We ran PBE0@PBE on a two-dimensional structure of SnPS3 [R-3, #148] (2-layer-thick film) and found that its VBM depth below vacuum is 6.4 eV.
We ran DFT (PBEsol) on the neutral palladium vacancy (V_Pd) (14-fold site) in Pd3Al2 [I4/mmm, #139] (cell size N_atoms = 25) and found that its electronic density of states near the Fermi level (within about 0.4 eV) is 0.339 states/eV per atom.
We ran revTPSS on the (110) surface of MgSrSe2 [P4/mmm, #123] (14.8 Å slab) (remark: doubtful: it includes the strain energy of another functional's geometry) and found that its γ_surf is 0.2 J/m2.
We ran r2SCAN meta-GGA on the neutral lithium vacancy (V_Li) (site 2 of 2) in Li3Sb [Pm-3m, #221] (supercell of 32 atoms, under lithium-rich conditions) and found that its E_form is 1.0 eV.